Simulation summary

| crystal | case | functional | remark | result |
|---|---|---|---|---|
| second intermediate in the aqueous cleavage of the Ge-Si bond of Ge(OH)2-Si on an edge of a ten-atom cage cut from silicon and capped with H, as on a (100) face, with Si elsewhere (a cluster model of SiGe) by F⁻ | 3 further explicit waters, etchant at 1 mol/L, associative path; at this point: with the bond broken and a new group on the center | B3LYP-D4/C-PCM | - | Ge–Si distance to the leaving group 4.238 Å; interatomic distance between Ge and F in the new bond 1.796 Å; bond angle between the newly attached and departing groups 142 ° |
| third transition state in the aqueous oxidation of the Ge-Si bond of Ge(OH)F2-SiH3 (a cluster model of SiGe) by peracetic acid | 3 further explicit waters, etchant at 1 mol/L, multistep oxidation; at this point: 2 Ge-O bonds form, O-O breaks and H transfer | B3LYP-D4/C-PCM | - | Ge–Si distance to the leaving group 3.185 Å; imag. freq. (abs. value) 417 cm-1 |
| TS2 (aqueous Ge–Si cleavage by OH⁻, Ge(SiH$_{3}$)(OH)$_{2}$-SiH$_{3}$ cluster model of SiGe) | 1 further explicit water, etchant at 1 mol/L, associative path; at this point: Ge-Si breaks | B3LYP-D4/C-PCM | - | Ge–Si distance to the leaving group 3.433 Å; imag. freq. (abs. value) 66 cm-1 |
| the second transition state in the aqueous cleavage of the Ge-Si bond of GeH(SiH3)2-SiH3 (a cluster model of SiGe) by water (helped by NH3) | 3 further explicit waters, etchant at 1 mol/L, direct path with no adduct; at this point: H transfer | B3LYP-D4/C-PCM | - | Ge–Si distance to the leaving group 4.101 Å; imag. freq. (abs. value) 1158 cm-1 |
| first transition state in the aqueous oxidation of the Ge-Si bond of Ge(SiH3)2(OH)-SiH3 (a cluster model of SiGe) by H2O2 with NH3 | 3 further explicit waters, etchant at 1 mol/L, its parts already together, multistep oxidation; at this point: Si-O forms and H transfer | B3LYP-D4/C-PCM | - | Ge–Si distance to the leaving group 2.398 Å; imag. freq. (abs. value) 315 cm-1 |
| intermediate in the aqueous oxidation of the Ge-Si bond of Ge(OH)2-Si on an edge of a ten-atom cage cut from silicon and capped with H, as on a (100) face, with Si elsewhere (a cluster model of SiGe) by HO2⁻ | 3 further explicit waters, etchant at 1 mol/L, multistep oxidation; at this point: with the bond whole | B3LYP-D4/C-PCM | - | Ge–Si distance to the leaving group 2.772 Å |
| transition state of the first step in aqueous-phase Ge-Si cleavage of the SiGe model compound GeH$_{2}$(SiH$_{3}$)-SiH$_{3}$ by H2O | 4 further explicit waters, in pure water, direct path with no adduct; at this point: 2 Ge-O bonds form and Ge-Si breaks | B3LYP-D4/C-PCM | a structure keeps a stray imaginary mode | Ge–Si distance to the leaving group 3.838 Å; imag. freq. (abs. value) 77 cm-1 |
| the first transition state in the aqueous cleavage of the Ge-Si bond of Ge(OH)2-Si on an edge of a ten-atom cage cut from silicon and capped with H, as on a (100) face, with Si elsewhere (a cluster model of SiGe) by F⁻ | 3 further explicit waters, etchant at 1 mol/L, associative path; at this point: Ge-F forms | B3LYP-D4/C-PCM | - | Ge–Si distance to the leaving group 2.399 Å; imag. freq. (abs. value) 66 cm-1; Ge-F distance (forming bond) 2.655 Å; angle between the incoming and leaving groups at the reaction center 88 ° |